First-principles data

tetragonal Au2CaSi2 in I4/mmm
functional: PET-MAD-S 1.6 (machine-learned potential)
E_f: -0.50 eV per atom

trigonal Ru2ScBa3O9 in P-3m1
functional: DFT-r2SCAN
E_f: -2.55 eV per atom

tetragonal Zn2GeTiP4 in I-4
functional: DFT-r2SCAN
E_f: -0.36 eV per atom

monoclinic Al2Bi3ScO9 in C2/m
functional: DFT-r2SCAN
remark: doubtful: it includes the strain energy of another functional's geometry
E_f: -2.27 eV per atom

NbMo2CrN4 in P3m1, P3m1 order with 14% unlike pairs
functional: DFT (LDA)
remark: doubtful: it includes the strain energy of another functional's geometry
E_f: -0.97 eV per atom

tetragonal BiSbOS2 in P4/nmm
functional: PBEsol+D3
remark: doubtful: it includes the strain energy of another functional's geometry
E_f: -0.75 eV per atom

orthorhombic Ti2ZrC3 in Immm
functional: DFT-PBEsol
E_f: -0.85 eV per atom

NbAu6Ni in P4/mmm
functional: DFT-r2SCAN
E_f: 0.14 eV per atom

LuAgCuAl in F-43m
functional: DFT-r2SCAN
E_f: -0.32 eV per atom

Ru3Ni in Imm2
functional: DFT-r2SCAN
E_f: 0.13 eV per atom

orthorhombic ordered In0.625Ga0.375As in Pmm2, 54% unlike-species pairs, Pmm2 ordering
functional: optB88-vdW
remark: doubtful: it includes the strain energy of another functional's geometry
E_f: -0.25 eV per atom

hexagonal NaKRbAs in P6_3mc
functional: DFT-PBEsol
E_f: -0.34 eV per atom

monoclinic WTiZr2N4 in C2/m
functional: DFT-r2SCAN
E_f: -1.48 eV per atom

orthorhombic Sn6Ba in Cmcm
functional: vdW-DF2
remark: doubtful: it includes the strain energy of another functional's geometry
E_f: -0.13 eV per atom

rhombohedral Mn2Cu2NiO6 in R3
functional: TM
remark: doubtful: it includes the strain energy of another functional's geometry
E_f: -1.17 eV per atom

MnHg3Se4 in P-43m
functional: r²SCAN+rVV10
E_f: -0.38 eV per atom